DFT results

formula & symmetry & method & atomic volume [Å³ per atom] \\
\hline
LiZrCd2 & Fm-3m & r2SCAN & 19.9 \\